{"compound": "ZrRu2Si2", "space_group": "I4/mmm, No. 139", "method": "DFT-HSE06", "density of states within about 0.2 eV of the Fermi level [states/eV per atom]": 0.255}
{"compound": "Ta2WCo9", "space_group": "P-3m1, No. 164", "system": "(0001) slab, 6.2 Å film", "method": "DFT-r2SCAN", "density of states within about 0.2 eV of the Fermi level [states/eV per atom]": 0.990, "spin polarisation near the Fermi level [%]": -63.26, "largest spin moment on one atom [μB]": 1.063}